Calculated properties

Compound  Space group  System  Functional  Remark  Result
Zn diffusion along the (20-21)[1-210] symmetric tilt grain boundary in hcp Ru  -  -  r2SCAN  this method missed its lab check  migration barrier of the pair of substitutional Zn and a vacancy on Ru sites (along [1-210]) 1.29 eV; migration barrier of the pair of substitutional Zn and a vacancy on Ru sites (along [10-1-4]) 2.70 eV
single Cr adatom on the Ag(111) surface  -  -  r²SCAN+rVV10  -  distance to the nearest Ag atom (at its lowest site) 2.73 Å; height above the clean surface's outermost atom (at its lowest site) 2.10 Å; Bader charge (at its lowest site) 0.48 e; magnitude of its Hirshfeld spin moment (at its lowest site) 4.80 μB; energy in the hcp hollow less that in the fcc hollow 0.007 eV
MoOCl4* dissociation into MoOCl3* and Cl* on the Si-terminated (112) surface of tetragonal MoSi2 with 7.3 preadsorbed H atoms per nm²  -  lateral cell area: 1.24 nm²  RPBE//rev-vdW-DF2  the layer rearranges into a higher form than its reference, and a lower one may exist; the saddle has no imaginary mode on a rigid slab; the surface itself rearranges  activation barrier from the adsorbed reactant 0.25 eV
acid hydrolysis with H3O⁺ of the Si–H bond of SiH2(SiH3)–H, a Si cluster model, in water  -  adduct-free direct pathway, 1 M etchant, 3 added explicit waters  ωB97M-V/SMD//B3LYP-D4  this method missed its lab check; a structure keeps a stray imaginary mode; probably too high, as the hydronium must stay beside the bond  Gibbs energy of the product complex relative to the separated reactants (25 °C) -0.1 kJ/mol
Si(111) surface with each outermost Si atom capped by one Cl atom  -  reacted ClF3 (split into Cl (on Si), 2 × F (on Si) and Cl2FSi (with Cl2Si from the slab, with no bond to the surface)), adsorption density 0.87 nm⁻²  r²SCAN on r²SCAN+rVV10 geometries  other products may be lower  shift of the vacuum level by the adsorbate (relative to the adsorbate-free surface) -0.14 eV
ZnF2(110) with an extra ZnF2 formula unit  -  reaction ZnBr* + F* → ZnFBr(g) at the added Zn atom (originally bonded to 5 F), A = 1.65 nm² per surface cell  RPBE//r²SCAN+rVV10  not checked against measurements  desorption energy of the etch product 0.40 eV
amorphous indium tungsten oxide (In:W = 14:1 in atomic ratio) with interstitial hydrogen  -  mean value over samples  HSE06 (relaxed in HSE06) + transition-state theory with r²SCAN prefactors  a learned potential made the glass; the activation energy is too high, to judge by measurements on In-Ga-Zn oxides  activation energy of the defect's diffusivity (charge +1, 100 to 400 °C) 1.22 eV
a-In–Ga–Zn–O with cation ratio In:Ga:Zn = 4:1:1  -  O atom (bonded to 3 In and 1 Zn; 2.89 Å from the defect) at an O vacancy holding one H (charge -1; as H on metal; the missing O was bonded to 1 In and 2 Ga; nearest metals Ga at 1.6 Å, In at 1.7 Å, Ga at 2.1 Å, In at 3.5 Å and In at 3.6 Å)  r2SCAN  such values missed their lab check; a learned potential made the glass; it may ionize in a larger cell; metals trap two of the electrons, and in HSE06 such forms are almost never as stable as charge +1  quadrupole coupling C_Q of ¹⁷O -2.12 MHz; field-gradient asymmetry η 0.58
4H-silicon carbide  -  complex of a H interstitial and a vanadium dopant on a Si site, 4H polytype, charge -1, spin 1/2, on the hexagonal site of Si, about Cs symmetry, nucleus: C with 3 Si at 1.85 to 1.88 Å and 1 V at 1.97 Å, 1.97 Å from the atom with the most spin  HSE06  a mean over unlike nuclei or directions  isotropic ¹³C hyperfine coupling a -18.0 MHz; axial ¹³C hyperfine coupling b (A∥ = a + 2b) -0.76 MHz; net spin on the atom (in its Voronoi cell) -0.028 electrons; net s spin on the atom (in its PAW sphere) -0.003 electrons; net p spin on the atom (in its PAW sphere) -0.024 electrons
ZB indium phosphide  -  complex of a P vacancy and a C dopant on a P site, charge 0, C1 symmetry, local vibrational mode: the 3rd highest of 3, mainly a stretch of In-C  RPBE at r²SCAN's lattice  -  harmonic wavenumber (64-site cell, one k-point) 472 cm-1
amorphous HfO2 between Ti3AlC(001) electrodes  -  added Al atom (bonded to 4 O at 1.74 to 1.81 Å; 2.9 Å into the amorphous HfO2 from the electrode's outer plane) at Al on Hf's site (2.9 Å into the amorphous HfO2 from the electrode's outer plane) in a stack  PBEsol ΔSCF on r²SCAN geometries  atoms' shifts narrowly missed their lab check; one small model of the interface; includes a wider rearrangement of the stack; the stack's own moments are left out  core-level Al 2p binding energy (from the Fermi level, calibrated to one measured line) 75.52 eV
α-alumina  R-3c, no. 167  complex of a Mg dopant on an Al site and a Mg dopant on an Al site, most stable geometry for each charge state  r2SCAN  not checked against measurements  relaxation volume (charge 0) 9.5 Å³
fluorinated monoclinic ZrO2(-111), with 18.0 F per nm²  -  reaction ZrCl3* + F* → Zr vacancy + ZrFCl3(g) at a top Zr atom (originally bonded to 6 F; already out on the surface, 6.4 Å from its lattice site), in a rebuilt form of the surface, 1.33 nm² cell  RPBE//r²SCAN+rVV10  not checked against measurements; the surface has many rebuilt forms, and lower ones may exist; the surface is metastable, as it has a lower form  desorption energy of the etch product 0.60 eV
a-In–Ga–Zn–O with cation ratio In:Ga:Zn = 3:1:1  -  O atom (bonded to 3 In at 2.05 to 2.11 Å), melt-quench model no. 7, without defects  r2SCAN  such values missed their lab check; a learned potential made the glass  quadrupole coupling C_Q of ¹⁷O 5.78 MHz; field-gradient asymmetry η 0.37
decomposition of surface-bound MoO2F2 to surface-bound MoOF2 and O on Mo(110) with 14.3 coadsorbed Al atoms per nm²  -  lateral cell area: 1.12 nm²  RPBE//rev-vdW-DF2  -  energy of the transition state relative to the gas-phase reactant -1.46 eV
zinc-blende GaAs  F-43m  Se on As's site next to a vacancy of As, net spin 0 μB at charge 0 and 1 μB at charge -1  HISS  one charge is never the lowest (negative U); the same atoms are lower as another defect; it has rearranged away from the named sites; such values missed their lab check  vertical photoionization energy (electron release from charge -1) 1.42 eV; vertical emission energy if radiative (hole capture at charge -1) 0.29 eV
a-In–Ga–Zn–O with cation ratio In:Ga:Zn = 1:3:2  -  Zn atom (bonded to 4 O; 2.36 Å from the defect) at interstitial H (charge +1; as a hydroxyl; nearest metals Ga at 2.3 Å, Zn at 2.4 Å, Zn at 2.4 Å, Ga at 2.7 Å and Zn at 2.7 Å)  r2SCAN  such values missed their lab check; a learned potential made the glass  quadrupole coupling C_Q of ⁶⁷Zn 21.0 MHz; field-gradient asymmetry η 0.72
luzonite-type Ga0.75Al0.25As  -  P dopant on a Ga site, ordered alloy  r²SCAN with HSE06 band edges  -  zero phonon line (hole capture at charge 0) 0.99 eV; relaxation energy (hole capture at charge 0) 0.13 eV; mean phonon energy (hole capture at charge 0) 27 meV; lower bound on the Huang Rhys factor (hole capture at charge 0) 4.8; classical barrier to nonradiative capture (hole capture at charge 0) 1.46 eV; emission width at 300 K (hole capture at charge 0) 0.20 eV
B-doped InP (F-43m, 6.25% of In sites substituted, 1.2×10²¹ cm⁻³)  -  periodic doping, neutral charge state, lattice vectors held at pristine r2SCAN+rVV10 values, SOC off  TASK on r²SCAN geometries  not checked against measurements  shift of the valence band edge on doping (aligned at the host's cores) 0.001 eV; spectral weight kept by the valence band edge 91 %; share of the valence band edge on B 0.6 %; shift of the conduction band edge on doping (aligned at the host's cores) -0.305 eV; spectral weight kept by the conduction band edge 90 %; share of the conduction band edge on B 4.4 %
SiH2I2 adsorbed on Co/Si-terminated CoSi(100) precovered with 13.7 Si per nm²  -  1.17 nm² cell  RPBE//rev-vdW-DF2  the same calculation in rev-vdW-DF2 missed its lab check on clean surfaces; an adsorbate has partly split; an adsorbed state may be short-lived; it may split as it lands; it binds differently on the clean surface  change in adsorption energy from the clean surface (positive if weaker) 1.51 eV
SiCl4/RhSi(011) (MnP-type, b < a < c setting, Si-terminated) with 20.2 Rh/nm² preadsorbed  -  lateral cell area: 1.58 nm²  optB88-vdW//rev-vdW-DF2  the same calculation in rev-vdW-DF2 missed its lab check on clean surfaces; it binds differently on the clean surface  change in adsorption energy from the clean surface (positive if weaker) -0.33 eV
monoclinic hafnium oxide  P2_1/c, no. 14  complex of a Sn dopant on a Hf site and a Ca dopant on a Hf site, charge -1, spin 1/2, about C1 symmetry, nucleus: Ca with 7 O at 2.19 to 2.44 Å, part of the defect, 2.44 Å from the atom with the most spin  DD-PBE0 on HSE06 geometries  this charge is never the stable one; the isotropic part lacks core polarization  isotropic ⁴³Ca hyperfine coupling a -6.10 MHz; axial ⁴³Ca hyperfine coupling b (A∥ = a + 2b) -1.51 MHz
hydrogen-passivated (2×1) reconstruction of the germanium (001) surface, outside the reaction site  -  reaction Ga(C2H5)2* → GaH(C2H5)* + C2H4(g) (β-hydride elimination; the group's β H atom goes to the Ga atom that bore the alkyl) at the two atoms of one dimer (Ge-Ga(C2H5)2 and Ge-H), lateral cell area of 2.56 nm²  ωB97M-V//r²SCAN+rVV10  not checked against measurements  activation barrier 1.55 eV; reverse barrier (from the adsorbed products) 0.67 eV; overall barrier (largest rise from any state to a later one, desorption included) 1.55 eV
(Nd, Al) co-substituted perovskite SrTiO3 (3 Nd on Sr sites and 3 Al on Ti sites per 8 formula units)  -  one quasi-random realization, no residual stress  LDA  not checked against measurements  energy relative to 0.625 perovskite SrTiO3 + 0.375 perovskite NdAlO3 58.7 meV per formula unit
amorphous In-Ga-Zn oxide (In:Ga:Zn = 1:4:1)  -  O atom (bonded to 1 In and 2 Ga; 3.74 Å from the defect) at an O vacancy holding one H (charge -1; as H on metal; the missing O was bonded to 1 In and 2 Ga; nearest metals In at 1.8 Å, Ga at 1.8 Å, Ga at 2.4 Å, Ga at 3.2 Å and Ga at 3.3 Å)  HSE06 on r²SCAN geometries  such values missed their lab check; a learned potential made the glass; metals trap two of the electrons, and in HSE06 such forms are almost never as stable as charge +1  quadrupole coupling C_Q of ¹⁷O 5.18 MHz
α-quartz silica  -  complex of an O vacancy and a Zr dopant on a Si site, net magnetization 0 μB (q = 0), 1 μB (q = -1)  r2SCAN  this method missed its lab check  transition level above valence band (0/-1) 5.84 eV; transition level below conduction band (0/-1) 0.76 eV
ZnTe (space group F-43m) doped with 5.6×10²⁰ cm⁻³ Na occupying 3.12% of the Zn sublattice  -  ordered neutral dopants, lattice constants fixed at pristine r2SCAN+rVV10 values  r2SCAN  not checked against measurements  mean linear lattice strain if the cell were freed 0.273 %; linear lattice strain per dopant density 4.91 Å³; calculated change in the band gap from the dopants' lattice strain alone -0.042 eV
ordinary Si-O bond near the interface of SiO2 with 4H-SiC(11-20)  -  0.2 Å into the 4H-SiC from interface 1, total charge 0, reaction: Si-O + H2 → Si-H + H-O  r²SCAN+rVV10 + transition-state theory with a kT/h prefactor  one path at one site in one model; not checked against measurements  log10 of the zero-point-corrected forward rate per second (at 125 °C) -30.9; log10 of the zero-point-corrected forward rate per second (at 400 °C) -12.7; log10 of the zero-point-corrected reverse rate per second (at 125 °C) -5.5; log10 of the zero-point-corrected reverse rate per second (at 400 °C) 2.3
amorphous MgAl2O4  -  one Kr atom, at one cell's lowest site, centred 2.56 Å from the nearest atom of the undisturbed glass, closest contact Kr to O 2.85 Å, at rest  r²SCAN+rVV10  a learned potential made the glass  Bader charge of Kr -0.03 e; largest displacement of an atom of the glass 0.33 Å; strain energy of the glass 0.30 eV
C  Fd-3m  Ge on C's site next to interstitial C, in its lowest form at each charge  HSE06  -  lowest principal value of the elastic dipole (positive if it expands the crystal) (charge +1, Fermi level at the valence band top) 42.1 eV; middle principal value of the elastic dipole (positive if it expands the crystal) (charge +1, Fermi level at the valence band top) 53.8 eV; highest principal value of the elastic dipole (positive if it expands the crystal) (charge +1, Fermi level at the valence band top) 88.6 eV
amorphous phase of GeS2  -  reaction S-S + CH3OH → S-OCH3 + H-S of one molecule with one S-S bond, d(S–S) = 2.06 Å, site selected for a low-lying TS, attacked S (1 S + 1 Ge), leaving S (1 S + 1 Ge, at 93° to the bond)  r²SCAN+rVV10  barely checked against measurements; a learned potential made the glass; other bonds change too; probably about 0.2 eV too low, to judge by coupled cluster on molecules; the highest of 2 saddles; a higher saddle may lie on the way  transition-state energy (relative to the free gas and the empty glass) 2.11 eV; activation barrier (from the molecule's lowest state beside the bond) 2.34 eV
HfSiO4 (hafnium silicate)  I4_1/amd, no. 141  Sb dopant on a Hf site, net magnetization 1 μB (q = -2), 0 μB (q = -3)  HISS  one charge is never the lowest (negative U)  mass-weighted displacement ΔQ between the charge states (-2/-3) 10.49 amu^½ Å; largest displacement of an atom between the charge states (-2/-3) 1.38 Å